Simulation summary

Formula  Symmetry  Theory  Result
Al1 Cr2 S6 Sc1  R3, rhombohedral  HSE06  computed band-gap energy 1.56 eV
As2 Hf1 Te2 Ti1  Imm2, orthorhombic  r2SCAN  11 component of the elastic stiffness tensor in Voigt notation 158 GPa; 12 component of the elastic stiffness tensor in Voigt notation 30.3 GPa; 13 component of the elastic stiffness tensor in Voigt notation 64.8 GPa; 22 component of the elastic stiffness tensor in Voigt notation 170 GPa; 23 component of the elastic stiffness tensor in Voigt notation 42.5 GPa; 33 component of the elastic stiffness tensor in Voigt notation 174 GPa